Simulation summary

[RPBE on r²SCAN+rVV10 geometries] one Li adatom on freestanding perfect h-BN monolayer with the in-plane lattice expanded by 6% biaxially (remark: not checked against measurements): energy barrier for passing through the monolayer from the landing site = 4.32 eV
[TASK] interstitial H atom in the vicinity of the a-SiO2/a-InGaZnO4 interface, distance to interface 2 = 6.0 Å, in a-InGaZnO4, CN(O) = 1 at q = +1, CN(In) = 1 and CN(Zn) = 1 at q = -1 (remark: one site in one model; shallow levels aren't counted): lowest-formation-energy charge state across the whole amorphous InGaZnO4 band gap = 1 e
[r²SCAN+rVV10//rev-vdW-DF2] Al(CH3CH(CH2)CH3)3F* → Al(CH3CH(CH2)CH3)2F* + CH3CH(CH2)CH3* on the Al-terminated RuAl(100) surface (remark: this method puts whole depositions too far uphill): surface reaction energy ΔE, each adsorbate in its own cell = -0.29 eV
[CCSD(T)//ωB97X-D3(BJ)] dissociative (e,2e) reaction of gas-phase SbF3 leading to neutral SbF2 and the F⁺ ion (remark: not checked against measurements): thermodynamic threshold energy at 0 K = 22.38 eV
[HSE06 on r²SCAN geometries] underdense amorphous InGaZnO4 of density 4.75 g/cm³, Ga atom (bonded to 4 O; 3.81 Å from the defect) at interstitial H (charge -1; as H on metal; nearest metals Zn at 1.7 Å, In at 2.1 Å, Zn at 2.9 Å, In at 2.9 Å and Ga at 3.3 Å) (remark: such values missed their lab check; a learned potential made the glass; usually not the lowest form at this charge): ⁷¹Ga quadrupolar coupling constant C_Q = -21.7 MHz
[HSE06 ΔSCF on r²SCAN geometries] 2H-MoS2 (P63/mmc), P on S's site next to interstitial H, 2H polytype, at the measured lattice, charge 0, atom: P with 1 H at 1.40 Å, 3 Mo at 2.37 Å and 1 S at 2.96 Å, part of the defect (remark: such values missed their lab check, which had only other elements): ΔE_B(P 2p) relative to P_S (q = -1) = 1.61 eV
[PBEsol] Cu_6 on TiN(111):O, with O in all sites of the next N layer, most stable structure located, not reacted with the substrate (remark: the same calculation in r2SCAN+rVV10 missed its lab check; an idealized termination): per-atom dissociation energy of the supported cluster into isolated adatoms = 0.73 eV, binding energy of one atom to the rest of the adsorbed cluster, relative to an isolated adatom (positive if bound) = 1.42 eV, excess energy per atom relative to the bulk metal = 1.34 eV, binding energy per atom relative to free atoms (positive = bound) = 2.73 eV, ΔE of fission into supported clusters of size 4 and 2 = 2.25 eV, ΔE of fission into supported clusters of size 3 and 3 = 1.70 eV
[r²SCAN+rVV10] bare W(110) surface, reaction Hf(NMe2)4 → C8H23HfN4* + H* (by C-H scission; Hf(NMe2)4 = tetrakis(dimethylamido)hafnium) at a full inhibitor layer of butanethiol (bound by BuSH → C4H9* + S* + ½ H2; 2.7 per nm²), in-plane cell area 1.48 nm²: reacting C···H separation at the transition state = 1.51 Å, reacting H···W separation at the transition state = 1.97 Å, reacting C···W separation at the transition state = 3.11 Å
[CCSD(T)//PBE0-D3(BJ)] gas-phase reaction WCl6 + HF → WFCl5 + HCl (remark: not checked against measurements; the barrier from the reactants' complex may be much higher): enthalpy of activation, ΔH‡, at T = 298 K for a single step, with separated reactants as the zero of enthalpy = 90.6 kJ/mol
[rev-vdW-DF2] silanol-terminated alpha-quartz SiO2(0001) (9.7 OH nm⁻², all geminal), ordered monolayer of the aminosilane C16H34F3NSi (O-H* + R-SiMe2(NMe2) → O-SiMe2R* + HNMe2, R = 12,12,12-trifluorododecyl), surface density 1.95 molecules per nm², 2 in each cell (remark: this kind of calculation missed its lab check): ML thickness (top atom of uncoated substrate to top atom of film, leaving out H) = 9.6 Å
[r2SCAN] the hcp Ru(0001) / about 10 Å of melt-quenched Ti3SiN4 / hcp Ru(0001) junction, mean of 3 small samples, listed from the bottom up, close-packed rows parallel (remark: this method missed its lab check; a learned potential made the glass): unrelaxed work of separation at the weakest rigid cut = 4.08 J/m^2, relaxed work of separation at the weakest unrelaxed cut = 2.58 J/m^2
[dielectric-dependent r²SCAN hybrid on r²SCAN geometries] cubic GaSb (F-43m, No. 216), non-dissociated screw dislocation, Burgers vector 1/2⟨110⟩, line along ⟨110⟩, core structure: glide set, reconstructed with a double period, dipole array with cores 21 Å apart (remark: not checked against measurements): dislocation line energy (core + elastic) = 0.664 eV/Å